DFT results

formula	case	theory	remark	¹⁷O C_Q [MHz]
amorphous InGaZnO$_4$ generated with a cooling rate of 270 K/ps	O atom (bonded to 2 In and 2 Zn; 3.70 Å from the defect) at an O vacancy (charge 0; the missing O was bonded to 1 In, 1 Ga and 1 Zn; nearest metals Ga at 1.6 Å, In at 2.4 Å, Zn at 2.5 Å, Zn at 2.8 Å and In at 3.0 Å)	HSE06 on r2SCAN geometries	such values missed their lab check; a learned potential made the glass; it may ionize in a larger cell	2.59